First-principles data

Ti_5 cluster supported on a WSe2 monolayer, before reaction with the surface / r2SCAN+rVV10 (remark: this method missed its lab check; rests on an intact structure that is metastable against reacting with the surface) / energy of the heaped or upright form less the flat-lying form -0.89 eV
a 6-atom Cu cluster on Pt(111), unreacted with the surface / r2SCAN+rVV10 (remark: this method missed its lab check; the program warned about an electronic state) / energy of the heaped or upright form less the flat-lying form 0.88 eV
cluster of 4 W atoms on adsorbate-free tetragonal W2N(001) isostructural with β-Mo2N, before reaction with the surface / r2SCAN+rVV10 (remark: this method missed its lab check; rests on an intact structure that is metastable against reacting with the surface; the slab's magnetism may be an artefact; the surface is metastable, as it has a lower form) / energy of the heaped or upright form less the flat-lying form 1.41 eV
a 5-atom Rh cluster on monolayer MoS2, unreacted with the surface / PBEsol (remark: the same calculation in r2SCAN+rVV10 missed its lab check) / energy of the heaped or upright form less the flat-lying form 0.08 eV
a 4-atom Ag cluster on Ru(0001), with a quarter layer of O in hcp hollows (2×2), unreacted with the surface / r2SCAN+rVV10 (remark: this method missed its lab check; the slab's magnetism may be an artefact) / energy of the heaped or upright form less the flat-lying form 0.28 eV
a 4-atom Pt cluster on bare AlN(10-10), unreacted with the surface / HSE06+D3(BJ)//r2SCAN+rVV10 (remark: the same calculation in r2SCAN+rVV10 missed its lab check; a larger cell may hold a lower, longer shape) / energy of the heaped or upright form less the flat-lying form 0.24 eV
adsorbed palladium cluster of 4 atoms on the clean Ta-terminated θ-TaN(0001) surface, before reaction with the surface / r2SCAN+rVV10 (remark: this method missed its lab check; a larger cell may hold a lower, longer shape; the slab's magnetism may be an artefact) / energy of the heaped or upright form less the flat-lying form 2.84 eV
Bi_5 on Si(100)-(2×1) fully terminated by H at one H per dimer atom, before reaction with the surface / PBEsol (remark: the same calculation in r2SCAN+rVV10 missed its lab check; the flat form isn't level) / energy of the heaped or upright form less the flat-lying form -1.07 eV